First-principles data

HSE06 run on tetragonal ScMg₄Se₅(1 1 0) in #139, 10.8 Å thick film (remark: doubtful: it includes the strain energy of another functional's geometry) finished: surface energy σ = 0.39 J/m²
rev-vdW-DF2 run on triclinic ZrO₂I₂ in #2 (remark: doubtful: it relaxed to a cell whose proportions differ from the given one's by over 8%) finished: calculated band gap = 2.07 eV